Computed values

At the DFT (r2SCAN) level, C substituting for N (site 4 of 6) in ScInN2 in P3m1 (1 in 18) shows a ΔE_sub of 3.64 eV. At the MACE-MPA-0 (machine-learned potential) level, a (010) slab of scotlandite (PbSO3) (t_film = 10.6 Å) shows a γ_surf of 0.23 J/m². According to DFT (PBEsol), a (10-10) slab of 4H hexagonal Ag (t_film = 5.1 Å) (remark: doubtful: it includes the strain energy of another functional's geometry) has a γ_surf of 1.02 J/m². Measurements on Ag (Fm-3m) find a mean surface energy of 1.14 J/m² (crystal-vapor). According to optB86b-vdW, a two-dimensional crystal of HfNbSe4 in #10 (1-layer-thick film) has a work function φ of 5.13 eV.